Computed values

Crystal & Space group & Case & Theory & Result \\
\hline
Pd$_4$In$_3$Al & No. 123 & (110)-oriented surface, 11.1 Å thick & GGA-PBEsol & electron work function 4.62 eV \\
YScAgCu & No. 99 & (110)-oriented surface, 7.2 Å thick & HSE & calculated E$_{gap}$ 0.00 eV \\